DFT results

non-crystalline SiOₓ of composition x = 1.5 (Si<sub>44</sub>O<sub>66</sub> cell), reaction Si-O + H2 → Si-H + H-O of one molecule with one Si-O bond, avg. over 3 typical bond sites by r2SCAN on r2SCAN+rVV10 geometries (remark: barely checked against measurements; the glass is a bond-switching model; probably about 0.2 eV too low, to judge by coupled cluster on molecules; at some sites the attacked bond doesn't fully break; at some sites a higher saddle may lie on the way) => transition-state energy (relative to the free gas and the empty glass) 2.75 eV, activation barrier (from the molecule's lowest state beside the bond) 2.63 eV